Computed values

TaPtGe [P4/nmm], at 2 GPa
functional: DFT (PBE)
density of states within about 0.2 eV of the Fermi level: 0.672 states/eV per atom

PtNiSi2 [Pmc21], [010] axis strained by +3.6%, remaining dimensions unchanged
functional: r2SCAN meta-GGA
density of states within about 0.2 eV of the Fermi level: 0.278 states/eV per atom
uniaxial stress, positive in tension: 8.784 GPa